Computed values

* cubic perovskite CsCdBr3: r2SCAN+rVV10 and r2SCAN Fröhlich polaron constant α of conduction electrons 2.40, polaronic binding energy of a conduction electron 38 meV, m*_pol (electron) 0.31 m₀, hole Fröhlich parameter α_h 5.58, effective LO phonon energy ħω_LO 15 meV
* ordered CdTe0.75Se0.25 (space group #160), electrons as charge carriers: HSE06+SOC peak relaxation-time-normalized power factor at 300 K 1.3 ×10¹⁰ W/(m K² s), peak relaxation-time-normalized power factor at 600 K 3.4 ×10¹⁰ W/(m K² s), peak relaxation-time-normalized power factor at 900 K 6.2 ×10¹⁰ W/(m K² s)
* Rb5InPb8 (space group R-3m), electrons: r2SCAN+SOC (remark: The undoped crystal's own electrons and holes change the coefficient by 10 μV/K or more up to 10¹⁹ per cm³ at 600 K and up to 10²⁰ at 900 K, and the second set's often at heavier doping and lower temperature too. Those values, of which some even have their sign reversed, hang on the gap, and on giving electrons and holes the same relaxation time. r2SCAN usually makes a gap too narrow. HSE06 gives these bands a gap of 0.51 eV) thermoelectric power (TEP) at 600 K with doping of 1e+18 per cubic centimetre -93 uV/K, thermoelectric power (TEP) at 600 K with doping of 1e+19 per cubic centimetre -345 uV/K, thermoelectric power (TEP) at 600 K with doping of 1e+20 per cubic centimetre -236 uV/K, thermoelectric power (TEP) at 600 K with doping of 1e+21 per cubic centimetre -58 uV/K
* CoMnCrO4 (space group P4122), at 300 K: r2SCAN+U lattice thermal conductivity κ_L 32 W/m·K, lattice thermal conductivity κ_pure of isotopically pure material 33 W/m·K, lattice thermal conductivity κ_L for 100 nm grains 14 W/m·K, lattice contribution to the thermal diffusivity 11 mm²/s, constant-volume heat capacity 2.92 MJ/(m³ K), heat-capacity-weighted anharmonic phonon linewidth as a percentage of frequency 0.51
* BaRh2Si9 (space group #15), electrons as charge carriers: HSE06+SOC thermoelectric power (TEP) at 300 K with doping of 1e+18 per cubic centimetre -486 uV/K, thermoelectric power (TEP) at 300 K with doping of 1e+19 per cubic centimetre -294 uV/K, thermoelectric power (TEP) at 300 K with doping of 1e+20 per cubic centimetre -120 uV/K, thermoelectric power (TEP) at 300 K with doping of 1e+21 per cubic centimetre -16 uV/K
* InCrF4 (space group #15): r2SCAN+U root-mean-square displacement of In along one axis at 0 K 0.052 angstrom, root-mean-square displacement of Cr along one axis at 0 K 0.039 angstrom, root-mean-square displacement of F along one axis at 0 K 0.065 angstrom
* double perovskite Lu2NiMnO6: r2SCAN+U vib. free energy (50 K) 66 meV per atom, vib. free energy (100 K) 64 meV per atom, vib. free energy (200 K) 55 meV per atom, vib. free energy (298 K) 39 meV per atom, vib. free energy (600 K) -47 meV per atom, vib. free energy (1000 K) -216 meV per atom
* Ca2MgNpN4 (space group #139): r2SCAN root-mean-square displacement of nitrogen along the c axis at 298 K 0.079 angstrom, N RMS displacement ⊥ c at 298 K 0.081 angstrom
* Sr2MnN3 (space group P-1), at 300 K: r2SCAN median MFP of heat-carrying phonons 31 nm, median group velocity of heat-carrying phonons 3.0 km s⁻¹, κ-weighted median phonon relaxation time 8.8 ps
* SrAl2H2 (space group #164): r2SCAN mean phonon frequency 493 cm-1, Debye temperature from the mean phonon frequency 945 K, largest gap in the phonon spectrum 595 cm-1, ZPVE 91.6 meV per atom, isochoric specific heat capacity (298 K) 0.584 J g⁻¹ K⁻¹
* double perovskite LiSr2ReO6 (space group #87), electrons as charge carriers: HSE06+SOC peak relaxation-time-normalized power factor at 300 K 14 ×10¹⁰ W/(m K² s), peak relaxation-time-normalized power factor at 600 K 34 ×10¹⁰ W/(m K² s), peak relaxation-time-normalized power factor at 900 K 44 ×10¹⁰ W/(m K² s)
* MgIn2HfO6 (space group #146): r2SCAN (remark: signs depend on the cell's orientation) ionic part of the EO coefficient r33 -2.64 pm/V, ionic part of the EO coefficient r13 -1.64 pm/V, ionic part of the EO coefficient r11 -1.15 pm/V, ionic part of the EO coefficient r51 -0.44 pm/V, ionic part of the EO coefficient r41 0.25 pm/V, ionic part of the EO coefficient r22 0.17 pm/V